According to rev-vdW-DF2, a nanosheet of MnCoS2 (P-4m2) (2-layer) has a density of states N(E) averaged over approximately EF ± 0.2 eV of 0.692 states/eV per atom.

According to r²SCAN+rVV10, a N_O center (next to 1 Hf and 2 Nb) in HfNb2VO8 (Cmmm) (1/16 substitution) has a density of states N(E) averaged over approximately EF ± 0.4 eV of 0.216 states/eV per atom, a degree of spin polarisation around EF of 77.91 %, a net magnetic moment of the simulation cell (spin only) of 4.992 Bohr magnetons and a max. atomic spin moment ms of 1.846 Bohr magnetons.

At the r²SCAN level, YCuAl2 (C2/m) shows a density of states N(E) averaged over approximately EF ± 0.4 eV of 0.487 states/eV per atom.

At the r²SCAN+D3(BJ) level, a S_Cl center (site 2 of 2) in Rb4AuICl2 (P2/m) (1/8 substitution) shows a net magnetic moment of the simulation cell (spin only) of 1 Bohr magnetons and a max. atomic spin moment ms of 0.879 Bohr magnetons.

According to vdW-DF3-opt1, Sb substituting for As (site 4 of 4) in InGa6As7 (I-4m2) (1 in 35) (remark: doubtful: it includes the strain energy of another functional's geometry) has a ΔE_sub of 0.54 eV.

At the r²SCAN+D3(BJ)-ATM level, a W_Al center in CuAl2O4 (Fd-3m) (1/16 substitution) shows a density of states N(E) averaged over approximately EF ± 0.4 eV of 0.246 states/eV per atom, a degree of spin polarisation around EF of -97.33 %, a net magnetic moment of the simulation cell (spin only) of 5 Bohr magnetons and a max. atomic spin moment ms of 0.502 Bohr magnetons.

According to HSE06, a neutral O interstitial in TaAu2Cu (P4/mmm) (32-atom cell, from the pure elements) (remark: doubtful: it includes the strain energy of another functional's geometry) has a defect formation enthalpy ΔHf of -1.65 eV.

According to MS0, an Al_Sn^{0} center in Sc6AlSn (P4/mmm) (simulation box of 32 atoms) has a density of states N(E) averaged over approximately EF ± 0.4 eV of 1.359 states/eV per atom.

At the PET-MAD-S 1.6 (machine-learned potential) level, a neutral As-on-Rh antisite in LaRhNiSnAs (P4/nmm) (30-atom cell, from the pure elements) shows a defect formation enthalpy ΔHf of 0.90 eV.

According to SevenNet-0 (machine-learned potential), Ba4LiAg3Cu4As8 (I-42m) has a V/N of 21.7 Å³ per atom.

At the PBEsol level, the (010) ordered Cd0.5Zn0.5O surface (Cmc21) (film thickness 6.3 Å) shows an E_vac − E_VBM of 5.60 eV.

According to HISS, the (100) surface of TiCu2 (Cmcm) (3.9 Å film) has a calculated E_gap of 0.00 eV.